ruthenium (P63/mmc), interstitial boron at a coherent (10-12) twin boundary | PBEsol on r2SCAN geometries (remark: not checked against measurements; may be too low, as whole planes slid) | segregation energy (on the lowest site in the fault, negative if bound): -1.022 eV
free-standing (110) slab of tetragonal (P42/nmc) HfO2 with 2 cation layers, lattice allowed to relax in the film plane, symmetry kept fixed, areas evaluated as cut, nothing adsorbed, axes of the 3.6 × 3.6 × 5.2 Å cell | r2SCAN on r2SCAN+rVV10 geometries (remark: not checked against measurements) | energy of the crystal that it was cut from relative to the bulk monoclinic (P21/c) phase: 147.5 meV per cation